First-principles data

According to MACE-MPA-0 (machine-learned potential), CdZn5S5Se (space group P3m1) has a Voigt–Reuss–Hill shear modulus of 26.87 GPa, a VRH-averaged elastic modulus E of 70.55 GPa, an elastic stiffness coefficient c11 of 99.67 GPa, an elastic stiffness coefficient c12 of 47.61 GPa, an elastic stiffness coefficient c13 of 36.86 GPa and an elastic stiffness coefficient c33 of 124.0 GPa.

At the DFT-LDA level, infinite-layer CuCaO2 ((001) plane strained biaxially by +2.4%) shows a near-Fermi-level density of states (DOS, window half-width ≈ 0.2 eV) of 0.190 states/eV per atom, a mean Fermi speed of 6.314 10⁵ m/s, a strain energy of 18.72 meV atom⁻¹ and an average in-plane stress (tensile positive) of 11.35 GPa.

According to GGA-PBEsol, Ir6WNb (space group P-6m2, hexagonal) (-1% uniaxial deformation along [0001]) has an a of 5.516 Å, a unit cell dimension c of 4.358 Å, a density of 20.68 g cm⁻³, an average nearest-neighbor distance of 2.695 Å, a shortest Ir nearest-neighbour distance of 2.691 Å and a longest Ir–neighbour distance in the first coordination sphere of 2.804 Å.

At the DFT-LDA level, Al2InYO6 (space group R32, rhombohedral) ((0001) plane strained biaxially by -2%) shows a calculated min. direct gap of 2.393 eV.

At the GGA-PBEsol level, PbCsBr2I (space group Amm2, orthorhombic) (-1.5% uniaxial deformation along [100]) shows a longest I–neighbour distance in the first coordination sphere of 3.167 Å and an average lateral strain of 0.303 %.

At the GGA-PBE level, AlCoLa2O6 (space group P4/mmm, tetragonal) (remark: doubtful: it includes the strain energy of another functional's geometry) shows an E_f of -2.88 eV per atom.

At the GGA-PBEsol level, Co2FeSi6 (space group P-3m1, trigonal) (-2% uniaxial deformation along [0001]) shows an a of 3.784 Å, a unit cell dimension c of 9.064 Å, a density of 5.056 g cm⁻³, an average nearest-neighbor distance of 2.287 Å, a shortest Co nearest-neighbour distance of 2.278 Å and a longest Co–neighbour distance in the first coordination sphere of 2.313 Å.

According to GGA-PBE, InGa4Al3N8 (space group Cm) (+2% uniaxial strain along [001]) has a harmonic average of the effective mass of holes over crystal directions of 0.639 m0, a strain energy of 3.800 meV atom⁻¹ and a σ_uniaxial (tensile > 0) of 5.255 GPa.

According to GGA-PBEsol, Nb (space group Fm-3m) has a mean Fermi speed of 5.117 10⁵ m/s.

According to GGA-PBEsol, Al6GaYN8 (space group C2/m, monoclinic) has a calculated min. direct gap of 2.750 eV.

At the PET-OMAD-S (machine-learned potential) level, Ga2NSb (space group P3m1, trigonal) shows an atomic volume of 17.8 Å³ per atom.

According to GGA-PBEsol, SnSi2O6 (space group C2, monoclinic) ((001) plane strained biaxially by -1.6%) has a calculated min. direct gap of 3.504 eV.

At the r²SCAN level, AgScF4 (space group R-3m) shows a calculated bandgap energy of 2.86 eV.

According to GGA-PBEsol, Ta2GeTe (space group Imm2, orthorhombic) ((010) plane strained biaxially by -3%) has a longest Ge–neighbour distance in the first coordination sphere of 2.639 Å and a perpendicular strain ε_⊥ along the (010) normal of 3.243 %.

According to rSCAN, ordered Sn0.25Si0.75 (space group Fmm2, orthorhombic) (sheared by +5.4% between the [100] and [001] axes) has a strain energy of 9.749 meV atom⁻¹ and a shear stress of 2.329 GPa.

According to r²SCAN, InB5N6 (space group Cm, monoclinic) has an avg. NN distance at the B site (4 neighbors) of 1.669 Å.